DFT results

[DFT (PBEsol)] Zr2GeSiS2 (P-4m2), +1.6% biaxial strain in the (001) plane: average volume per atom = 17 A^3/atom
[EAM (force field)] Mo6PtAl (Pm-3), +3% uniaxial strain along [110]: average volume per atom = 16 A^3/atom
[PBE+D3(BJ)] AsAlB2N4 (P3m1): average volume per atom = 10 A^3/atom
[PET-OMat-S (machine-learned potential)] LiLaPbP2 (Pmmm): average volume per atom = 22 A^3/atom